First-principles data

| crystal | space group | case | theory | remark | result |
|---|---|---|---|---|---|
| α-cristobalite SiO2(101) with 4.9 single silanols per nm² | - | band of the bend of CH bonded to two C and Hf (mixed with the C-C stretch of CH bonded to two C and Hf; the 3rd highest in wavenumber of 5 such; 8 modes per cell) at the reacting site after the step O-Hf(C5H5)2Cl* + H2O → O-Hf(C5H5)2(OH)* + HCl (earlier: HfCp2Cl2 binds at O-H and loses Cl as HCl), 1.6 nm² cell | r2SCAN+rVV10 | such values missed their lab check in r2SCAN+rVV10; the product may have lower forms | harmonic vibrational frequency of the band's lowest mode 1032 cm⁻¹; upper end of the band's harmonic frequency range 1098 cm⁻¹; vibrational wavenumber (harmonic, probing field normal to the surface) 1084 cm⁻¹; infrared absorption wavenumber (harmonic approx., in-plane field) 1063 cm⁻¹ |
| monoclinic hafnia | - | C-Sr pair (C_O–Sr_Hf), charge -2, on the O site with 3 Hf at 2.04 to 2.14 Å, atom: C with 1 O at 1.61 Å, 3 Hf at 2.08 to 2.39 Å and 1 Sr at 2.63 Å, part of the defect | r2SCAN ΔSCF | such values missed their lab check | C 1s binding energy minus that of interstitial carbon in charge state +4 -10.11 eV; initial-state C 1s binding-energy shift with respect to the C interstitial with charge +4 -8.95 eV; final-state relaxation contribution to the C 1s BE shift (reference: C interstitial at charge +4) -1.16 eV |
| Zn dopant at the coincidence-site-lattice interface between Mo(110) and two stacked graphene sheets | - | substitution on the most open Mo site at one solute atom per 1.12 nm², 16:22 surface-cell supercell, twisted 6.2°, graphene strained by -0.1% and -2.6% | r2SCAN+rVV10 | not checked against measurements; an idealized interface, with no sites tried inside the graphene | impurity segregation energy with respect to the substitutional position in bulk Mo (negative = attractive) -1.00 eV |
| protolytic elimination of CH₄ from Pt(CH₃)₂(CO)₂ + CH₃OH to form Pt(CH₃O)(CH₃)(CO)₂ in the gas phase | - | - | r2SCAN-D4//ωB97X-D3(BJ) | the same calculation in ωB97M-V missed its lab check on activation energies | ΔH‡(298 K) relative to separated reactants on the singlet surface 134.1 kJ mol⁻¹ |
| zinc-blende GaAs | F-43m | Ga on As's site next to O on As's site, in its lowest form at each charge | r2SCAN meta-GGA | the spin is unsure | ε(+/0) − E_v 0.10 eV; d(E_T − E_V)/dp, +1/0 level -5 meV/GPa; d[E_C − ε(+1/0)]/dP 116 meV/GPa |
| platinum dialuminide (PtAl₂) | No. 225 | fluorite lattice, [100] tensile loading under constant 8 GPa hydrostatic confinement, all other strains free to relax, stress and strain as increments from the hydrostatic preload | r2SCAN meta-GGA | past the first instability in r2SCAN | enthalpy change ΔH at a tensile strain of 40% 626.5 meV per atom; enthalpy change ΔH at a tensile strain of 42.5% 706.2 meV per atom; enthalpy change ΔH at a tensile strain of 45% 788.7 meV per atom; enthalpy change ΔH at a tensile strain of 47.5% 873.4 meV per atom; enthalpy change ΔH at a tensile strain of 50% 959.7 meV per atom; enthalpy change ΔH at a tensile strain of 52.5% 1047.3 meV per atom |
| amorphous phase of In-Ga-Zn-O with 1:3:6 cation stoichiometry | - | Zn atom (bonded to 5 O; 3.83 Å from the defect) at an O vacancy with one H 3.6 Å away (charge -1; as H on metal; the missing O was bonded to 4 Zn; the metals nearest to the vacant site are Zn at 1.6 Å, In at 1.6 Å, Zn at 1.9 Å, Zn at 3.3 Å and Zn at 3.5 Å) | HSE06 on r2SCAN geometries | such values missed their lab check; a learned potential made the glass; metals trap two of the electrons, and in HSE06 such forms are almost never as stable as charge +1 | C_Q(⁶⁷Zn) 17.3 MHz |
| cobalt aluminide (CoAl) | No. 221 | under uniaxial tension along [221], all other stress components relaxed | r2SCAN meta-GGA | run without spin, though a magnetic state lies lower at the highest stress | volumetric strain at a tensile strain of 1% 0.6 %; volumetric strain at a tensile strain of 2.5% 1.6 %; volumetric strain at a tensile strain of 5% 3.2 %; volumetric strain at a tensile strain of 7.5% 4.8 %; volumetric strain at a tensile strain of 10% 6.3 %; volumetric strain at a tensile strain of 12.5% 8.0 % |
| heavily Ge-doped γ-InSe (R3m), [Ge] = 1.1×10²¹ cm⁻³ (6.25% of In sites) | - | bulk layered crystal, periodic array of neutral dopants, site beside 3 Se and 1 In (in its layer's upper half, along z), at the undoped r2SCAN+rVV10 lattice, site symmetry 3m | r2SCAN+rVV10 | not checked against measurements; another form is close in energy, and other methods may prefer it | strain along the c axis if the cell were allowed to relax -0.226 %; in-plane lattice strain (⊥ c) on relaxing the cell -0.066 %; dopant-induced linear strain normalized to dopant density -1.12 Å^3; theoretical band gap change due to dopant-induced lattice strain alone -0.002 eV |
| aqueous cleavage of the Si-O bond of SiF-O at a corner of the cage Si4O6, whose other corners bear H (a cluster model of SiO2) by water (helped by H3PO4) | - | 1 M etchant, 3 more waters treated explicitly, associative channel | PBE0-D3(BJ)/SMD//B3LYP-D4 | this method missed its lab check | ΔG_PC relative to isolated reactants (T = 25 °C) -71.9 kJ mol⁻¹ |
| gas-phase dissociative ionization e⁻ + GaMe2(iPr-amd) → GaMe2⁺ + iPr-amd + 2 e⁻ | - | iPr-amd: N,N'-diisopropylacetamidinato | r2SCAN-D4//ωB97X-D3(BJ) | not checked against measurements | thermochemical threshold E_th(0 K) 10.09 eV |
| the aqueous cleavage of the Sn-O bond of Sn(OH)F2-OSn(OH)3 (a cluster model of SnO2) by H2O2 (keeping its O-O bond) | - | 3 further explicit waters, etchant at 1 mol/L, a path on which the metal first binds the new group | PBE0-D3(BJ)/SMD//B3LYP-D4 | this method missed its lab check; includes the metal's uptake of water; the metal may hold too few waters; forms with a further bridge, which can be much lower, were left out | Gibbs free energy of the reactant complex relative to the separated reactants at 25 °C -107.3 kJ mol⁻¹; Gibbs free energy of the first transition state (Sn-O bond formation) relative to the separated reactants at 25 °C -76.9 kJ mol⁻¹; intermediate free energy referenced to the free reactants (bond not yet broken, entering group other than water bonded to the metal, 25 °C) -114.5 kJ mol⁻¹; ΔG_PC relative to isolated reactants (T = 25 °C) -86.6 kJ mol⁻¹ |
| a-GaZnO (Ga:Zn = 2:1) | - | Zn atom (bonded to 4 O at 1.94 to 2.04 Å), melt-quench model no. 4, without defects | r2SCAN with semicore states | such values missed their lab check; a learned potential made the glass | C_Q(⁶⁷Zn) -17.8 MHz |
| Si(110) with a monolayer of H (one on each outermost Si atom) | - | etch step (*Si)(*SiH)2Si• + SF4(g) → (*Si)(*SiH)2SiF + SF3(g) (the dangling bond taking F from SF4), in-plane cell area of 1.25 nm² | r2SCAN+rVV10 | not checked against measurements | E_ads of the reactant (negative if bound) -0.49 eV; relative energy of the adsorbed product state (separated reactants = 0) -1.94 eV |
| protolytic elimination of HBr from BBr₂NH₂ + NH₃ to form BBr(NH₂)₂ in the gas phase | - | - | transition-state theory with Eckart tunneling on ωB97M-V//ωB97X-D3(BJ) | this method missed its lab check on rates | log₁₀ reaction probability per collision (100 °C, high-pressure limit) -6.1; log₁₀ reaction probability per collision (200 °C, high-pressure limit) -5.7; log₁₀ reaction probability per collision (300 °C, high-pressure limit) -5.5; log₁₀ reaction probability per collision (400 °C, high-pressure limit) -5.3 |
| reaction Ni(iPr-amd)* → Ni(CH3CH(CH3)NC(CH3)NC(CH3)CH3)* + H* on Al-terminated Ni2Al3(10-11) | - | iPr-amd: N,N'-diisopropylacetamidinate | harmonic transition-state theory on r2SCAN+rVV10//rev-vdW-DF2 | the same calculation in rev-vdW-DF2 missed its lab check on barriers; the barrier may be too low, as DFT didn't follow the whole path | log10(k_f/s⁻¹) at 200 °C -4.1; log10(k_f/s⁻¹) at 300 °C -1.2; log10(k_f/s⁻¹) at 400 °C 0.8; 300 °C reverse rate constant per site at unit coverages, log10(k/s⁻¹) -4.1 |
| amorphous phase of In-Ga-Zn-O with 2:1:3 cation stoichiometry | - | In atom (bonded to 5 O at 2.07 to 2.26 Å), melt-quench model no. 7, without defects | LAK on r2SCAN geometries | such values missed their lab check, which had only other elements; a learned potential made the glass | ¹¹⁵In NQCC (C_Q) 173 MHz |
| V_O near an interface of ZrO₂/SiO₂/Si(001) | - | 2.8 Å into the amorphous ZrO₂ from interface 3, the second SiO₂/ZrO₂ interface, bonded to 4 zirconium atoms | TASK | one site in one model; shallow levels aren't counted; the defect moves or rebonds away from this site; a lower structure may be missing | stable charge state q for E_F = E_V (Si) 2 e; most stable charge state for a Fermi level at the Si conduction-band edge 0.00 e |
| a-InGaO (In:Ga = 2:1) | - | O atom (of a hydroxyl; neighbours In at 2.19 Å (which has 6 O), In at 2.34 Å (6 O), In at 2.49 Å (6 O); H at 0.979 Å; 0.98 Å from the defect) at interstitial H (charge +1; as a hydroxyl; nearest metals In at 2.5 Å, In at 2.7 Å, In at 2.7 Å, In at 2.8 Å and In at 2.9 Å), spectral broadening 1 eV, measured ZnO peak used as the energy calibration standard | r2SCAN with half a core hole | not checked against measurements; a learned potential made the glass | absolute height of the 1st of 3 peaks in the oxygen K-edge absorption spectrum 0.81 Mb; O K-edge absorption cross section at the 2nd of 3 peaks 1.18 Mb; O K-edge absorption cross section at the 3rd of 3 peaks 0.45 Mb |
| Si dangling bond (backed by one Ge, one O and one Si) with added H near the interface of SiO2 on Si0.5Ge0.5(001) strained to Si | - | 0.7 Å from interface 2 on the Si₀.₅Ge₀.₅ side | HISS | one site in one model; a lower structure may be missing; the same calculation in HSE06 missed its lab check | H binding energy at fixed charge state q = 0 (free-atom reference, positive = bound) 3.39 eV; energy released on binding a free H atom when E_F lies at the top of the Si₀.₅Ge₀.₅ valence band 3.18 eV; binding energy relative to an isolated H atom with the Fermi level at midgap of Si₀.₅Ge₀.₅ (positive = bound) 3.39 eV; energy released on binding a free H atom with the Fermi level at the bottom of the Si₀.₅Ge₀.₅ conduction band 3.39 eV |
| amorphous In-Ga-Zn oxide (In:Ga:Zn = 4:1:1) | - | O atom (bonded to 2 In and 1 Ga; 3.38 Å from the defect) at an O vacancy (charge +2; the missing O was bonded to 2 In and 1 Zn; nearest metals Zn at 1.9 Å, In at 1.9 Å, In at 2.3 Å, In at 3.1 Å and In at 3.2 Å) | r2SCAN meta-GGA | not checked against measurements; a learned potential made the glass; without the cell's charged background, about 0.2 eV higher per unit of positive charge; with the core hole its sign may differ | initial-state O 1s binding energy relative to the average for oxygen in the defect-free film -0.10 eV; initial-state chemical shift of the O 1s XPS binding energy from the same atom's defect-free value -0.27 eV |
| m-HfO₂(001) between two TaN(001) contacts | - | Hf atom (bonded to 4 O at 1.97 to 2.20 Å and 1 C at 2.19 Å; bonded to the added C; 2.9 Å into the monoclinic HfO2(001) from the electrode's outer plane) at C on O's site (2.2 Å into the monoclinic HfO2(001) from the electrode's outer plane) in a stack | LAK ΔSCF on r2SCAN geometries | atoms' shifts narrowly missed their lab check; one small model of the interface; the stack has a lower, rebuilt form; without the defect, a final state screened by an electron from the metal, up to 1 eV under the poorly screened one; a final state screened by an electron from the metal, up to 1 eV under the poorly screened one; the frozen core made Hf's shifts 21% too large in test molecules | Hf 4f BE shift vs. the same atom without the defect -0.52 eV |
| adsorbed CH₂OH on Ir(211) (cyclopentadienyl precoverage 1.6 nm⁻²) | - | A = 1.82 nm² | RPBE//rev-vdW-DF2 | the same calculation in rev-vdW-DF2 missed its lab check on clean surfaces | E_form (ref. CH₄(g), H₂O(g), H₂(g)) 1.23 eV |
| titanium silicocarbide (Ti₃SiC₂) | No. 194 | Fe substituting for C (Fe_C) | r2SCAN meta-GGA | not checked against measurements | heat of solution of iron (references: bulk Fe, diamond-phase carbon) 5.47 eV |
| unsaturated bond on a Ge atom bonded to three other Ge atoms, close to the interface of GeO₂ on Ge(001) | - | 0.9 Å into the Ge from interface 1, total charge 0, reaction: Ge-Cl + H2O → Ge-OH + HCl | r2SCAN meta-GGA | one path at one site in one model; not checked against measurements | forward reaction barrier 0.95 eV |
| ordered Ga₀.₇₅Al₀.₂₅P | No. 215 | I substituting for P (I_P), ordered alloy | r2SCAN with HSE06 band edges | a further charge may be stable | most positive stable charge 2 e; lowest stable charge state 0.00 e |
| copper dialuminide (CuAl₂) | No. 140 | randomly distributed substitutional Ir on Cu sites, 2.9 defects per 100 lattice sites, i.e. 9% of the Cu sublattice | r2SCAN on PBEsol geometries | - | electronic density of states at the Fermi energy, N(E_F) 0.32 states/(eV atom) |
| the transition state of the gas-phase protolysis SiF4 + HBr → SiBrF3 + HF | - | singlet path | ωB97X-D3(BJ) | - | length of the breaking Si–F bond 1.81 angstrom; Mayer bond order of the breaking Si–F bond 0.69; length of the breaking H–Br bond 1.69 angstrom; Mayer bond order of the breaking H–Br bond 0.49; r_Si–Br (forming bond) 2.50 angstrom; Mayer's bond order for the nascent silicon-bromine bond 0.71 |
| zinc(II) oxide (ZnO) | - | Ag-H pair (Ag_Zn–Hᵢ), charge +1, spin 1/2, about Cs symmetry, nucleus: Ag with 3 O at 2.02 to 2.17 Å and 1 H at 2.05 Å, part of the defect and with the most spin | r2SCAN on HSE06 geometries | transition-metal guests' couplings missed their lab check; sensitive to the k-mesh; the orbital term is left out, and may be large | Fermi contact term a for ¹⁰⁷Ag -16.4 MHz; (A_∥ − A_iso)/2 for ¹⁰⁷Ag 20.4 MHz |
| reaction RhO(Cp)* → RhO* + (Cp)* on Rh(100) | - | - | harmonic transition-state theory on r2SCAN+rVV10//rev-vdW-DF2 | the same calculation in rev-vdW-DF2 missed its lab check on barriers | 300 °C reverse rate constant per site at unit coverages, log10(k/s⁻¹) 4.7 |
| amorphous In-Ga-Zn oxide (In:Ga:Zn = 4:2:3) | - | In atom (neighbours O at 2.08, 2.11, 2.15, 2.17 and 2.20 Å; nearest metal Zn at 3.12 Å; 2.37 Å from the defect) at an O vacancy with one H 3.1 Å away (charge 0; as H on metal; the missing O was bonded to 1 In, 1 Ga and 2 Zn; the metals nearest to the vacant site are Zn at 1.9 Å, In at 2.2 Å, In at 2.4 Å, Ga at 2.7 Å and Ga at 3.4 Å) | LAK on r2SCAN geometries | not checked against measurements; a learned potential made the glass; it may ionize in a larger cell; the isotropic part lacks core polarization; this form is never the stable one in HSE06 | Fermi contact term for ¹¹⁵In 143 MHz; principal value of A(¹¹⁵In) with the smallest magnitude 140 MHz; principal hyperfine parameter A_ii of ¹¹⁵In (second largest in magnitude) 141 MHz; A_max(¹¹⁵In) (hyperfine principal value of largest magnitude) 149 MHz |
| amorphous In-Ga-Zn oxide (In:Ga:Zn = 5:1:3) | - | O atom (bonded to 3 In at 2.08 to 2.10 Å), defect-free, quenched sample 6 | LAK on r2SCAN geometries | such values missed their lab check; a learned potential made the glass | C_Q(¹⁷O) 3.79 MHz |